Calculated properties

Within DFT-r2SCAN, the (20-1) surface of K2Y4Cu4Se9 [C2/m] is found to have a γ_surf of 0.42 J/m².
The (112) face of copper gallium telluride (Cu₂GaTe₃) [Imm2] was studied in DFT-r2SCAN, where its γ_surf equals 0.41 J/m².
The (101) face of silver zinc aluminum sulfide (AgZn₂AlS₄) [I4̄2m] was studied in DFT-r2SCAN (remark: may be polar), where its γ_surf equals 0.79 J/m².
the ordered Hf₁.₅Ti₀.₅N(102) surface [Amm2] was studied in DFT-r2SCAN, where its γ_surf equals 2.24 J/m².
Within DFT-r2SCAN, the (11-22) surface of Ta5P6 [P63/mcm] is found to have a γ_surf of 1.15 J/m².
Within DFT-r2SCAN, the (101̄3) face of Th-Hg compound ThHg₂ [P6₃/mmc] is found to have a γ_surf of 1.05 J/m².
Within DFT-r2SCAN, the ordered Mg₀.₇₅Cd₀.₂₅S(110) surface [Pmn2₁] is found to have a γ_surf of 0.59 J/m².
The (010) face of barium niobium oxide (Ba₂Nb₂O₇) [Cmc2₁] was studied in DFT-r2SCAN, where its γ_surf equals 0.33 J/m².
the GeSc₃Se₂(103) surface [Immm] was studied in r2SCAN+rVV10, where its γ_surf equals 0.85 J/m².
Within DFT-r2SCAN, the (001) face of Nb-Ir compound NbIr [Pmma] is found to have a γ_surf of 2.47 J/m².
The (31-1) surface of Ta18CdGe11 [C2] was studied in DFT-r2SCAN, where its γ_surf equals 1.77 J/m².
Within DFT-r2SCAN, the (111) surface of Ti3AlH [Pm-3m] is found to have a γ_surf of 1.99 J/m².